- zircon-type O$_{4}$SiZr, interstitial palladium diffusion, path: the lowest for long-range travel along one line, charge 0: r²SCAN (remark: a rival form or path lies close; not checked against measurements) volume of migration, defined as +∂E$_{m}$/∂p -0.2 Å^3, biaxial strain sensitivity of the activation energy for migration, (001) plane, tension positive -3 meV/%, change in migration barrier per unit tensile strain, uniaxial stress along [100] -1 meV/%
- N$_{2}$OSi$_{2}$ (Cmc2$_{1}$), interstitial gold diffusion, path: the lowest for long-range travel along one line, charge -1: GGA-PBEsol (remark: a rival form or path lies close; not checked against measurements) volume of migration, defined as +∂E$_{m}$/∂p 2.6 Å^3, biaxial strain sensitivity of the activation energy for migration, (001) plane, tension positive -63 meV/%, change in migration barrier per unit tensile strain, uniaxial stress along [100] -24 meV/%